Within rev-vdW-DF2, Mo in place of one Si atom 0.4 Å below the Si-terminated TaSi2(10-12) surface is found to have a perpendicular height of molybdenum measured from the outermost atoms of the clean surface of -0.15 Å, a shift of Mo from its lattice site of 0.31 Å, a nearest-neighbor Mo–Si distance of 2.55 Å, a nearest-neighbor Mo–Ta distance of 2.64 Å, an atoms-in-molecules (AIM) charge of molybdenum of -0.08 e and a largest atomic displacement in the host lattice of 0.39 Å.
Within rev-vdW-DF2, NHNH adsorbed on N/Ti-terminated TiN(100) is found to have a minimum bond length from adsorbed-species nitrogen to surface titanium of 2.06 Å, a N–H bond length in the adsorbate of 1.03 Å and a d(N–N) in the adsorbate of 1.35 Å.
a single Ta adatom on bare Ge(100), with buckled dimers (p(2×2)) (including any reaction with the surface) was studied in r2SCAN+rVV10 (remark: this method missed its lab check; may include a change of the surface itself; it reacts with the surface, and a lower structure may well be missing), where its single-atom adsorption strength relative to the gas-phase atom (higher = more strongly bound) equals 6.78 eV.
Within r2SCAN+rVV10, the reaction Mo(NMe2)4 → MoC8H24N4* (in which the surface's N-Si bond parts; Mo(NMe2)4 = tetrakis(dimethylamido)molybdenum) on amorphous Si3N4 with 4.3 NH2 and 4.3 NH per nm² (1.16 nm² cell) (remark: this method missed its lab check on barriers; a structure isn't fully relaxed; its edge-sharing tetrahedra may be unusually reactive; one patch of a glass that a learned potential made; the adsorbed and transition states count from slightly different forms of the surface; the slab has a lower form) is found to have an activation energy Ea referenced to the adsorbed state of 1.44 eV.